DFT results

## Cd3Hg3Se2S4 (space group Cm, no. 8)
PBEsol results
bulk modulus B: 57 GPa